First-principles data

MgPSe2Br (C2/m) was studied in M06-SX, where its calculated E_gap equals 1.55 eV.

Within r2SCAN+rVV10, monoclinic Hf1 Mo1 S4 (C2/c) (remark: without LO-TO splitting) is found to have a highest optical phonon frequency at Γ of 395 cm^-1.